DFT results

HSE predicts that AgCu2Ga3O6 (space group P-3m1) has an E_f of -1.38 eV per atom.
r2SCAN+rVV10 gives CsPmTe2 (space group R-3m) (remark: 4f moments left out) a magnetic moment of 0.00 μB per atom.